First-principles data

[r²SCAN] ZrTaNbN (P4mm, #99), 1/1 superlattice: ρ_calc = 10.21 g/cm^3, average nearest-neighbour interatomic distance = 2.315 angstrom, a = 3.319 angstrom, unit-cell edge length c = 11.19 angstrom, average Ta nearest-neighbor distance = 2.466 angstrom, average Nb nearest-neighbor distance = 2.460 angstrom
[PBEsol] U2SOTe2 (P-4m2), 1 + 1 superlattice: ρ_calc = 10.09 g/cm^3, average nearest-neighbour interatomic distance = 2.753 angstrom, a = 4.132 angstrom, unit-cell edge length c = 7.513 angstrom, average bond length from O to its 4 closest atoms = 2.511 angstrom, average bond length from S to its 4 closest atoms = 2.511 angstrom
[HSE06] KNaYb₂Se₄ (P6̄m2, #187), 1/1 superlattice: ρ_calc = 5.658 g/cm^3, average nearest-neighbour interatomic distance = 2.911 angstrom, a = 4.076 angstrom, unit-cell edge length c = 14.77 angstrom, average bond length from Na to its 6 closest atoms = 3.071 angstrom, average bond length from K to its 6 closest atoms = 3.289 angstrom
[r²SCAN] LiAu2 (Fd-3m): ρ_calc = 11.57 g/cm^3, average nearest-neighbour interatomic distance = 2.887 angstrom, a = 7.721 angstrom, average bond length from Au to its 6 closest atoms = 2.730 angstrom
[r²SCAN] D023 TiAl₃: ρ_calc = 3.444 g/cm^3, average nearest-neighbour interatomic distance = 2.741 angstrom, a = 3.875 angstrom, unit-cell edge length c = 16.54 angstrom, average bond length from Ti to its 12 closest atoms = 2.804 angstrom [experimental value: a = 5.435, c = 8.577 Å (tetragonal); TiAl3 (D0_22, I4/mmm): density 3.45 g/cm³]
[r²SCAN+rVV10] ReWTe4 (P-6m2), 1 + 1 superlattice: ρ_calc = 9.368 g/cm^3, average nearest-neighbour interatomic distance = 2.713 angstrom, a = 3.594 angstrom, unit-cell edge length c = 13.95 angstrom, average bond length from W to its 6 closest atoms = 2.736 angstrom, average bond length from Re to its 6 closest atoms = 2.690 angstrom
[r²SCAN] TiTaCN (C2/m, #12): ρ_calc = 10.19 g/cm^3, average nearest-neighbour interatomic distance = 2.163 angstrom, a = 10.19 angstrom, unit-cell parameter b = 3.082 angstrom, unit-cell edge length c = 5.369 angstrom, β angle of the conventional unit cell = 100.1 °
[PBEsol] Nd₂MnReGe₂ (P4̄m2, #115), 1/1 superlattice: ρ_calc = 9.409 g/cm^3, average nearest-neighbour interatomic distance = 2.688 angstrom, a = 4.034 angstrom, unit-cell edge length c = 7.320 angstrom, average bond length from Mn to its 4 closest atoms = 2.531 angstrom, average bond length from Re to its 4 closest atoms = 2.531 angstrom
[HSE06] SiGeO₄ (P2₁, #4), 4/4 superlattice: ρ_calc = 2.961 g/cm^3, average nearest-neighbour interatomic distance = 1.662 angstrom, a = 5.094 angstrom, unit-cell parameter b = 5.082 angstrom, unit-cell edge length c = 14.27 angstrom, β angle of the conventional unit cell = 90.02 °
[r²SCAN] Ba₄Sb₂Sn₂AsP (Pm, #6), 1/1 superlattice: ρ_calc = 4.873 g/cm^3, average nearest-neighbour interatomic distance = 2.896 angstrom, unit-cell parameter b = 4.649 angstrom, β angle of the conventional unit cell = 109.4 °, average P nearest-neighbor distance = 2.565 angstrom, average As nearest-neighbor distance = 2.667 angstrom
[r²SCAN] TaNbN₂ (Pbcm, #57), 2/2 superlattice: ρ_calc = 11.79 g/cm^3, average nearest-neighbour interatomic distance = 2.196 angstrom, a = 5.923 angstrom, unit-cell parameter b = 5.124 angstrom, unit-cell edge length c = 5.605 angstrom, average bond length from Nb to its 6 closest atoms = 2.222 angstrom
[PBEsol] BaSrO₈ (P2/m, #10), 1/1 superlattice: ρ_calc = 3.716 g/cm^3, average nearest-neighbour interatomic distance = 1.614 angstrom, a = 6.118 angstrom, unit-cell parameter b = 3.618 angstrom, unit-cell edge length c = 7.126 angstrom, β angle of the conventional unit cell = 90.53 °
[PBEsol] Sr2Ag2AsBi (P3m1): ρ_calc = 7.021 g/cm^3, average nearest-neighbour interatomic distance = 2.918 angstrom, a = 4.687 angstrom, unit-cell edge length c = 8.389 angstrom, average bond length from As to its 3 closest atoms = 2.710 angstrom
[HSE06] NaAgCd₂In₂S₆ (Pm, #6), 1/1 superlattice: ρ_calc = 4.181 g/cm^3, average nearest-neighbour interatomic distance = 2.491 angstrom, a = 6.009 angstrom, unit-cell parameter b = 4.101 angstrom, unit-cell edge length c = 12.53 angstrom, β angle of the conventional unit cell = 90.02 °
[r²SCAN] Ag2In2SeSTe2 (R3m), 1 + 1 superlattice: ρ_calc = 5.547 g/cm^3, average nearest-neighbour interatomic distance = 2.675 angstrom, a = 4.430 angstrom, unit-cell edge length c = 42.89 angstrom, average bond length from Se to its 4 closest atoms = 2.746 angstrom, average bond length from S to its 4 closest atoms = 2.660 angstrom
[r²SCAN] NiPdAl (P4/mbm, #127), 1/1 superlattice: ρ_calc = 7.909 g/cm^3, average nearest-neighbour interatomic distance = 2.457 angstrom, a = 5.609 angstrom, unit-cell edge length c = 5.129 angstrom, average bond length from Pd to its 15 closest atoms = 2.852 angstrom, average bond length from Ni to its 15 closest atoms = 2.845 angstrom